[vdW-DF2] Rb2Cu2STe (Amm2), -1.5% uniaxial strain along [010]: calculated direct gap Eg,dir = 1.592 eV